At the G0W0@ωB97X-D3(BJ)//ωB97X-D3(BJ) level, gaseous BCl3(thf) (name: trichloro(tetrahydrofuran)boron) (remark: not checked against measurements) shows a binding energy of occupied level 16 counted down from the HOMO, degenerate levels counted once of 21.1 eV, a binding energy of occupied level 17 counted down from the HOMO, degenerate levels counted once of 21.4 eV, a binding energy of occupied level 18 counted down from the HOMO, degenerate levels counted once of 24.3 eV, a binding energy of occupied level 19 counted down from the HOMO, degenerate levels counted once of 24.4 eV, a binding energy of occupied level 20 counted down from the HOMO, degenerate levels counted once of 25.0 eV and a binding energy of occupied level 21 counted down from the HOMO, degenerate levels counted once of 25.6 eV.

According to r²SCAN, a complex of a H interstitial defect and Hf incorporated on the Al sublattice (H_i–Hf_Al) in alpha-aluminum(III) oxide (energetically preferred configuration in each charge state) (remark: the pair may not be bound; not checked against measurements) has a relaxation volume (charge state +2, electron reservoir at the VBM) of 16.6 Å³, a trace of the relaxation volume tensor for q = +2, EF at the CBM of 32.5 Å³, a slope of defect formation energy vs. (001) biaxial tensile strain, charge state +2, Fermi level at VBM of -145 meV/%, a lowest slope of formation energy vs. tensile strain among defect orientations, uniaxial stress along [100], charge +2, Fermi level at the valence band maximum of -77 meV/% and a max. dE_f/dε over orientations (uniaxial stress ∥ [100], tensile ε > 0, q = +2, EF = E_VBM) of -8 meV/%.